* film of Sr (111) on TiAl-terminated Ti3AlC (001): r2SCAN+rVV10 work of interfacial separation per unit area 1.40 J m⁻², W_adh (upper limit 2 × metal surface energy) 0.86 J m⁻², contact angle θ 0 degrees, film–substrate separation 2.91 Å
* Co2B (101)/PdP2O6 (210) stack: r2SCAN+rVV10 (remark: this method failed a lab check: work of separation) interface separation energy 1.96 J m⁻²